Simulation summary

Q: What does DD-r²SCAN give for an Y_La center in A-type La2O3 (net spin 0 μB at charge 0 and 1 μB at charge -1) (remark: the host itself traps this carrier about as well)?
A: The (0/-) acceptor level above the valence band is 5.64 eV and the (0/-) acceptor level below the conduction band is 0.39 eV.

Task: estimate the r²SCAN+rVV10 result for a Sn_S center in tungstenite (WS2) (space group P6_3/mmc) (remark: this charge state isn't settled).
Answer: tin Bader net charge at a total defect charge of 0 0.58 e

Q: What does DFT (r2SCAN) give for a nearest-neighbor H_i–C_i pair in diamond cubic Si (space group Fd-3m) (charge 0, C1 symmetry, atom: the defect's H, with 1 C as neighbours)?
A: The highest single-atom vibrational wavenumber with all other atoms frozen is 2839 cm⁻¹, the Einstein-oscillator wavenumber ν̃_E for one atom vibrating along its second-stiffest axis in an otherwise rigid lattice is 1053 cm⁻¹ and the single-atom vibrational frequency in the softest direction with all other atoms frozen is 933 cm⁻¹.

Q: What does HSE06-D3(BJ)//r²SCAN+rVV10 give for the reaction O-Hf(NEt2)3* + NH3 → O-Hf(NH2)(NEt2)2* + HNEt2 (co-reactant's ligand exchange; following O-H* + Hf(NEt2)4 → O-Hf(NEt2)3* + HNEt2; the grafted Hf is bonded to one O and one OH of the surface) on hydroxylated α-cristobalite SiO2(101) with 4.9 single silanols per nm² (1.63 nm² cell) (remark: not checked against measurements)?
A: The adsorption energy of the reactant before it reacts (negative values mean binding) is -0.66 eV, the E(separated products) − E(separated reactants) is 0.30 eV, the best-site reaction energy including product desorption, from separated reactants to separated products (best of the sites found) is -0.06 eV, the pre-desorption reaction energy, from separated reactants to adsorbed products is -0.09 eV and the energy cost of desorbing the gaseous product from the surface is 0.39 eV.

Q: What does DFT-PBEsol give for ZrO2:(In,Ta) in the polar Pca2₁ phase, on 6.25% and 6.25% of cation sites respectively (stress-free, one quasi-random Zr28In2Ta2O64 cell, single domain, axis 1 the long one and 3 along the polarization as counted from fluorite) (remark: not checked against measurements)?
A: The elastic modulus C11 is 344 GPa, the elastic modulus C22 is 368 GPa, the elastic modulus C33 is 357 GPa, the elastic modulus C23 is 125 GPa, the elastic modulus C13 is 104 GPa and the elastic modulus C12 is 139 GPa.

Task: estimate the DFT (LDA) result for Sc-doped wurtzite GaN with Sc on 33.3% of cation sites (stress-free, one quasi-random Ga32Sc16N48 cell) (remark: not checked against measurements).
Answer: k_t^2 10.7 %

Q: What does ωB97M-V//ωB97X-D3(BJ) give for the gas-phase ion-pair formation e⁻ + MoCl3(PMe3)2 → MoCl2(PMe3)2⁺ + Cl⁻ + e⁻ (remark: not checked against measurements; a ground state's spin is unsure)?
A: The minimum energy thermochemically required for the reaction at 0 K is 6.03 eV.

Q: What does DFT (r2SCAN) give for heavily doped InGaZnO4 (R3m) in which 3.1×10²¹ cerium atoms per cm³ replace 25% of the indium atoms (crystal with Ga and Zn in separate layers, periodic array of neutral dopants, at the undoped r2SCAN lattice, no spin-orbit coupling) (remark: not checked against measurements; dopant states pin the Fermi level, so the carrier count is an estimate)?
A: The height of the Fermi level above the conduction band bottom is 0.838 eV.

Task: estimate the DFT (r2SCAN) result for an In atom (neighbours O at 2.05, 2.07, 2.07 and 2.11 Å; nearest metal Zn at 2.94 Å; 3.15 Å from the defect) at interstitial H (charge 0; as H on metal; nearest metals Zn at 1.8 Å, Ga at 2.7 Å, Zn at 2.9 Å, In at 2.9 Å and In at 3.2 Å) in non-crystalline In–Ga–Zn oxide with [In]:[Ga]:[Zn] = 1:1:2 (remark: a learned potential made the glass; the structure isn't a minimum in HSE06; this method's Ga and In couplings were 30 to 70% too small in two measured radicals; the isotropic part lacks core polarization; this form is never the stable one in HSE06).
Answer: ¹¹⁵In isotropic hyperfine coupling constant -22.0 MHz, ¹¹⁵In A-tensor principal value (smallest by absolute value) -21.2 MHz, ¹¹⁵In hyperfine coupling tensor principal component (intermediate in magnitude) -21.7 MHz and ¹¹⁵In hyperfine interaction along the principal axis of strongest coupling -23.1 MHz

Q: What does harmonic transition-state theory on optB88-vdW//rev-vdW-DF2 give for COOH* → CO2* + H* on Co/Si-terminated CoSi(100) (remark: the same calculation in rev-vdW-DF2 missed its lab check on barriers)?
A: The lg(k_fwd/s⁻¹) at 200 °C is 1.9, the lg(k_fwd/s⁻¹) at 300 °C is 3.9, the lg(k_fwd/s⁻¹) at 400 °C is 5.3 and the log10 of the backward rate constant in site⁻¹ s⁻¹ at 300 °C and unit coverages is 3.9.

Task: estimate the DFT-PBEsol result for interstitial H at the coincidence interface of tetragonal MoSi2(110) with β-Si3N4(0001) (one solute atom per 0.53 nm², matched at 3:1 surface cells, rotated by 29.9°, Si3N4 strained by 3.1% and 2.8%) (remark: not checked against measurements; an idealized interface, with no sites tried inside the Si3N4).
Answer: ground-state-site segregation energy from an interstitial site in bulk MoSi2 (negative if energetically favourable) -1.51 eV

Q: What does PBE0-D3(BJ)/SMD//B3LYP-D4 give for the aqueous cleavage of the Si-N bond of Si(NH2)2(OH)-NHSiH3 (a cluster model of silicon nitride) by F⁻ (3 further explicit waters, etchant at 1 mol/L, associative path) (remark: this method missed its lab check; the change with temperature is unreliable; ωB97M-V's Si-N barriers are far below those from measured etch rates)?
A: The common logarithm of the transition-state theory (TST) rate per bond per second in 1 molar etchant at 80 °C is 0.9.